r2SCAN+U gives Bi2Cu3O8 (P21/c) an intraband plasma frequency of 1.86 eV, an RMS Fermi velocity of 2.23 ×10⁵ m/s, a ρ·λ of 33.6 ×10⁻¹⁶ Ω m², a lowest Drude plasma frequency of 1.17 eV, a maximum plasma energy ħω_p of 2.53 eV and a ρλ product along the best axis of 18.5 ×10⁻¹⁶ Ω m². r²SCAN gives Ag6Zn5Ga (Cmmm) an intraband plasma frequency of 8.06 eV, an RMS Fermi velocity of 13.2 ×10⁵ m/s, a ρ·λ of 10.4 ×10⁻¹⁶ Ω m², a lowest Drude plasma frequency of 7.84 eV, a maximum plasma energy ħω_p of 8.42 eV and a ρλ product along the best axis of 9.46 ×10⁻¹⁶ Ω m².